When interstitial O near the SiO2/Si(001) interface (0.4 Å into the Si from interface 1, bonded to 2 Si at charge +2, bonded to 2 Si at charge -2) is calculated with HISS (remark: one site in one model; includes a wider rearrangement of the stack; the defect moves or rebonds away from this site; its depth differs with its charge; the same calculation in HSE06 missed its lab check), the U_eff = E(q+1) + E(q−1) − 2E(q) at q = +1 is -2.54 eV. When a Si vacancy near the interface of SiO2 on 4H-SiC(1-100) (3.7 Å into the 4H-SiC from interface 1, at a site bonded to 4 C) is calculated with DFT-r2SCAN (remark: one site in one model; the defect moves or rebonds away from this site; the same calculation in HSE06 missed its lab check), the U_eff = E(q+1) + E(q−1) − 2E(q) at q = +1 is 0.77 eV, the U_eff = E(q+1) + E(q−1) − 2E(q) at q = 0 is -0.43 eV and the U_eff = E(q+1) + E(q−1) − 2E(q) at q = -1 is 0.72 eV. We ran DFT-r2SCAN on a missing indium atom near the interface of In0.5Ga0.5As coherently grown on InP(001) (2.2 Å into the In0.5Ga0.5As from interface 1, at a site bonded to 4 As) (remark: one site in one model; the defect moves or rebonds away from this site; not converged with the cell's size; a broken-symmetry spin state; the same calculation in HSE06 missed its lab check) and found that its U_eff = E(q+1) + E(q−1) − 2E(q) at q = 0 is -0.25 eV and its U_eff = E(q+1) + E(q−1) − 2E(q) at q = -1 is -0.08 eV. We ran DFT-r2SCAN on an O-vacancy defect close to the Al2O3-on-GaAs(001) interface (GaAs termination: Ga) (0.1 Å into the amorphous Al2O3 from interface 2, the lower cation-terminated (001) face of GaAs against Al2O3, at a site bonded to 1 Al + 2 Ga) (remark: one site in one model; a lower structure may be missing; the same calculation in HSE06 missed its lab check) and found that its U_eff = E(q+1) + E(q−1) − 2E(q) at q = +1 is -0.88 eV.